Calculated properties

According to r2SCAN+rVV10, NaMnP (No. 62) has a net magnetic moment μ of 0.00 μB/atom.
At the r²SCAN level, Lu2CuNbO6 (No. 58) shows a net magnetic moment μ of 0.00 μB/atom.
According to r²SCAN, Rb2SnH6 (No. 225) has a net magnetic moment μ of 0.00 μB/atom.
According to r2SCAN+D4, Si2Te3I2 (No. 12) has a net magnetic moment μ of 0.00 μB/atom.
At the r2SCAN+U level, BeCrCl4 (No. 132) shows a net magnetic moment μ of 0.00 μB/atom.
According to r2SCAN+rVV10, beta-PtBr2 has a net magnetic moment μ of 0.00 μB/atom.
According to r²SCAN, GdRuB2 (Pnma) has a net magnetic moment μ of 1.66 μB/atom.
According to r2SCAN+rVV10, Sb2(HPO3)3 (No. 2) has a net magnetic moment μ of 0.00 μB/atom.
At the r2SCAN+rVV10 level, KUS2 (No. 166) (remark: the magnetic order is undecided) shows a net magnetic moment μ of 0.75 μB/atom.
At the PBE level, Dy2InGe2 (No. 127) (remark: 4f moments left out) shows a net magnetic moment μ of 0.00 μB/atom.
At the r²SCAN level, BaB2O3F2 (P31m) shows a net magnetic moment μ of 0.00 μB/atom.
According to r²SCAN, RbKO2 (P-62m) has a net magnetic moment μ of 0.00 μB/atom.